First-principles data

oxygen vacancy (V_O) close to the interface between amorphous HfO₂ and amorphous In₃GaZn₂O₈, site in the amorphous In₃GaZn₂O₈ film, 3.9 Å off interface 2, CN = 4 (In) by r2SCAN meta-GGA (remark: one site in one model; shallow levels aren't counted; the defect moves or rebonds away from this site; a lower structure may be missing) => stable charge state across the a-In₃GaZn₂O₈ band gap 2 e